Calculated properties

BaCuSe2 (P4/nmm) by hybrid DFT (HSE06) (remark: doubtful: it includes the strain energy of another functional's geometry) → formation energy -1.24 eV per atom